Simulation summary

formula & space group & system & theory & remark & work function [eV] \\
\hline
tetragonal RuRhCo & #107 & (110)-oriented surface, 9.3 Å slab & r2SCAN & doubtful & 4.8 \\
Fe2GeSi & P4/mmm & (110) surface, 5.9 Å film & mTASK & doubtful & 3.9 \\